Calculated properties

1. polar o-phase (Pca21) Hf0.5Zr0.5O2 (010) film with 6 layers of metal ions and vacuum on both sides, polar axis c, Hf and Zr in alternate planes, in-plane lattice relaxed, with areas as cut, bare: r2SCAN+rVV10 (remark: not checked against measurements; the k-mesh can miss a band edge) E_vac − E_CBM(bulk) averaged over both faces 3.24 eV
2. free-standing (100) slab of antipolar orthorhombic (Pbca) HfO2 with 6 cation layers, H2O adsorbed on both surfaces at 1 per 26 Å² each, indexed to lattice parameters 10.0, 5.2 and 5.0 Å: one-shot HSE06 on r2SCAN+rVV10 orbitals and geometries (remark: not checked against measurements; sensitive to the arrangement of H; the k-mesh can miss a band edge) E_vac − E_CBM(bulk) averaged over both faces 1.65 eV
3. freestanding (-111)-oriented monoclinic ZrO2 (P21/c) thin film with a thickness of 8 cation layers, before adsorption: one-shot HSE06 on r2SCAN+rVV10 orbitals and geometries (remark: not checked against measurements; the k-mesh can miss a band edge) E_vac − E_CBM(bulk) averaged over both faces 2.59 eV